Q: What does HSE06 give for a gallium-on-aluminum substitution (Ga_Al) (6-fold site) in rhombohedral CaY2Cu2Al7 in R-3m, rhombohedral (substituted fraction x = 1/28)?
A: The density of states within about 0.4 eV of the Fermi level is 0.314 states/eV per atom.